{"formula": "half-Heusler LiZnAs", "sg": "F-43m", "xc": "PET-OMat-S+D3(BJ) (machine-learned potential)", "κ_l,avg (300 K) [W m-1 K-1]": 8.228, "average κ_L at 300 K (isotopically pure) [W m-1 K-1]": 8.446}